| Formula | Space group | Theory | Fermi-level density of states [per eV per atom] |
|---|---|---|---|
| CaAg2Zn | Cmcm | DFT-r2SCAN | 0.38 |